compound & symmetry & theory & remark & result \\
\hline
BaPuCl6 & #148 & r²SCAN+U & - & magnitude of the Pu spin magnetic moment with spin-orbit coupling 3.68 μB; total ms (with SOC) 3.84 μB per formula unit \\
MnIn3O6 & R-3 & r²SCAN with spin–orbit coupling & - & magnetic anisotropy constant K -0.024 MJ/m³; magnetocrystalline energy -0.019 meV per magnetic atom; spin part of the magnetisation 0.37 T \\
NiPtCrO6 & #163 & r²SCAN+U & - & ΔHf -1.1 eV/atom \\
ZrTaB3 & Cmcm & r²SCAN & - & interband ε2 averaged over 800–2500 nm 34 \\
YAu4Sn & #191 & r²SCAN & - & mean Bader charge on yttrium atoms 1.84 e; mean Bader charge on gold atoms -0.56 e; mean Bader charge on tin atoms 0.40 e \\
Sr4CaAg2 & P21/m & r²SCAN & - & Sr 4d partial density of states at the Fermi level per eV per Sr atom 0.88; Ca 3d partial density of states at the Fermi level per eV per Ca atom 0.59; Ag 4d partial density of states at the Fermi level per eV per Ag atom 0.033 \\
Zr6Pd5Pt & P-1 & r²SCAN & - & average atomic basin volume of zirconium from Bader analysis 14.7 Å3; average atomic basin volume of palladium from Bader analysis 22.0 Å3; average atomic basin volume of platinum from Bader analysis 25.2 Å3 \\
LiGeVTe3 & #11 & r²SCAN+rVV10 & - & average electron effective mass 10.00 m0 \\
ScSeI & Pmmn & r²SCAN+rVV10 & - & ΔHf -1.7 eV/atom \\
La2MgAu4Si3 & #115 & r²SCAN & - & ε2^inter(3 eV) 12; ε2^inter(5 eV) 7.9 \\
BaAlSiH & #156 & r²SCAN shifted to the HSE06 gap & - & refractive index in the long-wavelength limit 3.40; optical dielectric constant 11.6; index of refraction at 589 nm 4.20; static electronic birefringence 0.291; birefringence at 589 nm 0.739; threshold energy for direct absorption of 1 per micrometer 1.64 eV \\
CaLa5Te6 & #12 & r²SCAN+rVV10 & metallic, and in good metals electrons carry most of the heat & K/G 2.19; longitudinal sound velocity 3.84 km s⁻¹; transverse speed of sound 2.05 km s⁻¹; average speed of sound 2.29 km s⁻¹; Debye characteristic temperature 211 K; κph,min 0.43 W/m-K \\
Mg3IrAl3Si2 & #189 & r²SCAN & - & Ir 5d partial density of states at the Fermi level per eV per Ir atom 0.26; Al 3p partial density of states at the Fermi level per eV per Al atom 0.40; Si 3p partial density of states at the Fermi level per eV per Si atom 0.73 \\
Y2Cu2O2SeS & #99 & GW (G0W0@r²SCAN) & - & Z_VBM 0.74; QP renormalization factor Z_CBM 0.80 \\
K6WAs4 & #186 & r²SCAN+rVV10 & - & dNN(W–As) 2.39 Å; dNN(K–As) 3.30 Å \\
TiNb2Ru5B2 & #127 & r²SCAN & - & modulus of rigidity (G) 157 GPa; E 397 GPa; Poisson ratio (ν) 0.26; theoretical density 9.75 g/cm³; bulk modulus −V(∂P/∂V) 279 GPa; universal elastic anisotropy index 0.04 \\
InGa7Sn2 & #65 & r²SCAN & - & abs. cross section per particle volume (small sphere in water, 400–700 nm) 6.9 μm²/μm³; abs. cross section per particle volume (small sphere in water, 700–1350 nm) 1.5 μm²/μm³ \\
YTi2CoIr & #107 & r²SCAN & - & ΔHf -0.6 eV/atom \\
Ba3FeNb2O9 & #12 & r²SCAN+U & - & net magnetic moment μ 0.0 μB per atom \\
Sr2InBiN & #123 & r²SCAN+rVV10 & - & ε′(633 nm) 2.6; dielectric loss factor ε″ at 633 nm wavelength 21 \\
Zr4TiCo & #124 & r²SCAN & - & mean Bader charge on zirconium atoms 0.64 e; mean Bader charge on titanium atoms -0.65 e; mean Bader charge on cobalt atoms -1.91 e \\
Zr2Pd2Ga3 & C2/m & r²SCAN & - & Zr 4d partial density of states at the Fermi level per eV per Zr atom 0.67; Pd 4d partial density of states at the Fermi level per eV per Pd atom 0.19; Ga 4s partial density of states at the Fermi level per eV per Ga atom 0.015; Ga 4p partial density of states at the Fermi level per eV per Ga atom 0.22 \\
HoAgTe2 & #113 & GW (G0W0@r²SCAN) & 4f levels left out & calculated Eg 1.7 eV \\
Mg8Bi & #139 & r²SCAN & - & calculated band-gap energy (incl. SOC) 0.00 eV \\
CaYPuO6 & P-31c & r²SCAN+U & - & spontaneous magnetization 0.088 T \\
Ti2Ta3Ru & #194 & r²SCAN & - & bare Drude plasma energy 2.92 eV; minimum unscreened plasma energy over polarizations 1.95 eV; energy of the lowest-lying plasmon 18.58 eV; −ε′/ε″ (633 nm) 0.38; solar energy absorption of an opaque layer 38 %; luminous transmittance T_lum for a 10 nm thin film 22 % \\
CaRuSi2 & P21/m & r²SCAN & - & ρλ product along the least favorable axis 30.2 ×10⁻¹⁶ Ω m² \\
Rb3Na2InF9 & #164 & r²SCAN & - & calculated energy gap Eg in the insulating spin channel 6.79 eV \\
La3Ni4P4 & Immm & r²SCAN & - & occupied P 3p band center relative to the Fermi level -4.01 eV \\
alpha-TbB3O6 & - & r²SCAN & 4f levels left out & E_above_hull 25 meV atom⁻¹; theoretical density 4.97 g/cm³ \\
La12Co6Ni & #204 & r²SCAN & - & theoretical density 6.80 g/cm³ \\
Sc4RuPt3 & #139 & r²SCAN & - & calculated band-gap energy (incl. SOC) 0.00 eV \\